Simulation summary

B substituting for Si at the metastable form of the coincidence interface of Si-terminated NiSi2(111) with N-terminated TiN(111) (one solute atom per 0.88 nm², matched at 7:12 surface cells, rotated by 10.9°, TiN strained by -2.8% and -2.8%) was studied in r2SCAN (remark: not checked against measurements; an idealized interface, with no sites tried inside the TiN; the clean interface may be only metastable; the fracture surfaces are metastable; the conductor would break within itself first), where its free-surface segregation energy from a substitutional site in bulk NiSi2 (negative if bound) (solute on the TiN fracture surface) equals -2.30 eV.